- Co₃RuSi₈ in Cmmm, No. 65, at p = 4 GPa: r²SCAN density of states within about 0.4 eV of the Fermi energy 0.372 states/eV per atom
- CoAl2 in I4/mmm: RPA@r2SCAN formation energy per atom -0.4 eV per atom
- ordered Ba₀.₅Ca₀.₅Al₂O₄ in Pm, No. 6: HSE06 computed smallest direct gap 6.151 eV, median photon energy of the optical transitions 13.91 eV
- Cr₄TaTi in F4̄3m, No. 216: LAK (remark: doubtful: it includes the strain energy of another functional's geometry) formation energy per atom 0.3 eV per atom
- Ca₂O₈Pb₃ in C2/m, No. 12: TPSS (remark: doubtful: it includes the strain energy of another functional's geometry) formation energy per atom -1.6 eV per atom
- O₁₅Sb₃Sr₅Ta in P3m1, No. 156: PBEsol mean atomic volume 13 Å³/atom
- Ge₅SeSnTe₅ in Cm, No. 8, -3% strain applied along the [001] axis: r²SCAN ΔE vs. the undeformed cell 4.606 meV atom⁻¹, σ (uniaxial, tension positive) -1.694 GPa
- C6HCl2N3O6 in C2, at 1.5 GPa: r²SCAN (remark: doubtful) effective mass of electrons 5.60 mₑ